Simulation summary

Nb<sub>5</sub>Ga<sub>3</sub> (101) surface in I4/mcm, thickness t = 4.5 Å / DFT-HSE06 / vacuum work function 4.12 eV
Ni<sub>3</sub>InSnS<sub>2</sub> in R-3m, neutral Sn-on-In antisite, 28 atoms per supercell / OFR2 / near-Fermi-level density of states (DOS, window half-width ≈ 0.4 eV) 0.490 states/eV per atom
Cu<sub>2</sub>HgGeSe<sub>2</sub>Te<sub>2</sub> (110) surface in Fmm2, thickness t = 11.9 Å / r2SCAN+SOC (remark: doubtful: it includes the strain energy of another functional's geometry) / surface energy per unit area 0.45 J m-2
PbCo<sub>2</sub>F<sub>6</sub> in P-31m, neutral O at an interstitial site, 27 atoms per supercell / DFT-r2SCAN / greatest distance moved by any host atom 3.365 angstrom
BaMgAgGa (11-20) surface in R3m, thickness t = 4.7 Å / DFT-PBEsol / mean distance to the closest neighbouring atom 2.869 angstrom / geometric slab thickness excluding atomic radii 2.689 angstrom / min. internuclear distance 2.716 angstrom
ThIrAl (10-10) surface in P-62m, thickness t = 6.2 Å / DFT-PBEsol / vacuum work function 2.89 eV
TlI-type thallous bromide, neutral vacancy on the Tl sublattice, Br-rich environment, 24 atoms per supercell / DFT (LDA) (remark: doubtful: it includes the strain energy of another functional's geometry) / energy of formation 0.15 eV
Sc<sub>4</sub>AsTe<sub>3</sub> (100) surface in I4/mmm, thickness t = 5.7 Å / HSEsol / calculated band gap E<sub>g</sub> 0.00 eV
TaNbN<sub>2</sub> in P-62m / r2SCAN+SOC / near-Fermi-level density of states (DOS, window half-width ≈ 0.4 eV) 0.058 states/eV per atom
Sc<sub>8</sub>FeRu<sub>3</sub>Pd<sub>4</sub> in I4/mmm / TM (remark: doubtful) / near-Fermi-level density of states (DOS, window half-width ≈ 0.4 eV) 0.356 states/eV per atom
Nb<sub>2</sub>Fe (100) surface in I4/mcm, thickness t = 12.0 Å / TASK / near-Fermi-level density of states (DOS, window half-width ≈ 0.2 eV) 0.947 states/eV per atom
Mg<sub>2</sub>CdHg<sub>5</sub>Se<sub>2</sub>Te<sub>6</sub> in P1 / DFT-r2SCAN (remark: doubtful: the gap is so narrow that the bands may be inverted) / electron effective mass 0.03 mₑ